At the r²SCAN level, tetragonal Ba1 In2 Zn2 [I4/mmm, No. 139] shows a real dielectric function ε_1(633 nm) of -6.0 and an Im(ε) at 633 nm of 17. According to r²SCAN, trigonal C2 S2 Sc1 Zr3 [P3m1, No. 156] has a real dielectric function ε_1(633 nm) of 4.3 and an Im(ε) at 633 nm of 8.9. At the r²SCAN level, full-Heusler Ni2HfSn [Fm-3m] shows a real dielectric function ε_1(633 nm) of 8.6 and an Im(ε) at 633 nm of 13. At the r²SCAN level, monoclinic Cu2 Ga4 Y3 [C2/m, No. 12] shows a real dielectric function ε_1(633 nm) of -5.3 and an Im(ε) at 633 nm of 14. According to r²SCAN, tetragonal ordered La2Mg0.5Zn2.5 [P4/mmm, No. 123] has a real dielectric function ε_1(633 nm) of -13 and an Im(ε) at 633 nm of 21. At the r²SCAN level, orthorhombic Ni4 Sc1 Si4 Zr2 [Immm, No. 71] shows a real dielectric function ε_1(633 nm) of 5.4 and an Im(ε) at 633 nm of 21. At the r²SCAN level, Sr2Pd3AgAl4 [P-4m2] shows a real dielectric function ε_1(633 nm) of -13 and an Im(ε) at 633 nm of 12. According to r²SCAN, Ti4NiZn [P4/mmm] has a real dielectric function ε_1(633 nm) of 0.90 and an Im(ε) at 633 nm of 27. According to r²SCAN, tetragonal Al1 Ti1 [I4_1/amd, No. 141] has a real dielectric function ε_1(633 nm) of 2.8 and an Im(ε) at 633 nm of 22. At the r²SCAN level, Mg3Ga2 [R-3c] shows a real dielectric function ε_1(633 nm) of 11 and an Im(ε) at 633 nm of 55. According to r²SCAN, tetragonal Mn1 Pt1 Ti2 [P4/mmm, No. 123] has a real dielectric function ε_1(633 nm) of 11 and an Im(ε) at 633 nm of 27. According to r²SCAN, tetragonal ordered Hf0.8Ti0.2C [I4/m, No. 87] has a real dielectric function ε_1(633 nm) of 4.0 and an Im(ε) at 633 nm of 15.